First-principles data

Within HSE06 with spin–orbit coupling, holes in hexagonal La2O2S is found to have an absolute Seebeck coefficient S(T = 600 K) at doping level N = 1e+18 cm⁻³ of 692 uV/K, an absolute Seebeck coefficient S(T = 600 K) at doping level N = 1e+19 cm⁻³ of 494 uV/K, an absolute Seebeck coefficient S(T = 600 K) at doping level N = 1e+20 cm⁻³ of 301 uV/K and an absolute Seebeck coefficient S(T = 600 K) at doping level N = 1e+21 cm⁻³ of 132 uV/K.

Within r²SCAN with spin–orbit coupling, holes in BaZnOS [Cmcm] is found to have an absolute Seebeck coefficient S(T = 600 K) at doping level N = 1e+18 cm⁻³ of 592 uV/K, an absolute Seebeck coefficient S(T = 600 K) at doping level N = 1e+19 cm⁻³ of 395 uV/K, an absolute Seebeck coefficient S(T = 600 K) at doping level N = 1e+20 cm⁻³ of 206 uV/K and an absolute Seebeck coefficient S(T = 600 K) at doping level N = 1e+21 cm⁻³ of 76 uV/K.